Computed values

## amorphous InGaZnO_x (In/Ga/Zn molar ratio 1/1/2), O atom (neighbours Ga at 1.89 Å (which has 4 O), Zn at 1.98 Å (4 O), In at 2.03 Å (4 O)), pristine, quenched model 4, 1 eV broadening, energies calibrated against the measured ZnO peak
r²SCAN with half a core hole results
remark: not checked against measurements; a learned potential made the glass
maximum cross-section σ$_{max}$ of the 1st of 4 O K-edge absorption peaks: 1.31 Mb
oxygen K-edge photoabsorption cross section at peak 2 of 4: 1.15 Mb
O K-edge XAS peak height (absolute cross section, 3rd of 4 peaks): 0.45 Mb
maximum cross-section of the 4th of 4 peaks in the O K-edge absorption spectrum: 0.50 Mb

## (2×1)-reconstructed Si(100) carrying one F on every dimer atom, etch step (*Si)SiF3 + HF(g) → *SiH + SiF4(g) (HF breaking the last Si-Si back bond; once the site has reacted with 2 F2; Ge in place of one of the site's Si neighbours), 1.18 nm² surface cell
ωB97M-V//r²SCAN+rVV10 results
remark: not checked against measurements
E$_{ads}$ before reaction (negative = bound): -0.32 eV
overall reaction energy, separated reactants to separated products: -1.29 eV
energy of the adsorbed products relative to the separated reactants, before desorption: -1.71 eV
energy to desorb the gaseous product: 0.43 eV